| formula | case | theory | remark | ¹⁷O QCC (C_Q) [MHz] |
|---|---|---|---|---|
| amorphous InGaZnO4 (cooled at 270 K/ps) | O atom (bonded to 3 In and 1 Zn; 3.53 Å from the defect) at interstitial H (charge -1; as a hydroxyl; nearest metals Zn at 2.5 Å, In at 2.5 Å, In at 2.7 Å, Zn at 2.7 Å and Zn at 2.8 Å) | HSE06 on r2SCAN geometries | such values missed their lab check; a learned potential made the glass; the structure isn't a minimum in HSE06; it may ionize in a larger cell; metals trap two of the electrons, and in HSE06 such forms are almost never as stable as charge +1; includes a lasting rearrangement of the glass | 2.62 |